Calculated properties

HfCoCuSi₂ in I4̄m2 by RPA@r²SCAN => energy of formation -0.44 eV per atom
Mg2CdZnO4 in Cm by r²SCAN-L (remark: doubtful: it includes the strain energy of another functional's geometry) => energy of formation -2.07 eV per atom
LaCd in Cmcm by DFT (LDA) (remark: doubtful: it includes the strain energy of another functional's geometry) => energy of formation -0.25 eV per atom
Zn₃CdAs₄O₁₄ in P1 by MACE-MPA-0 (machine-learned potential) => energy of formation -1.44 eV per atom
Al5P3NSb in R3m by DFT-HSE06 => energy of formation -0.47 eV per atom
NaGeAs in R3m by RPA@r²SCAN => energy of formation -0.35 eV per atom
YRu₂SiP in I4mm by DFT-r2SCAN => energy of formation -1.12 eV per atom
CaBaSe2 in R-3m by PBEsol+D3(BJ) => energy of formation -2.05 eV per atom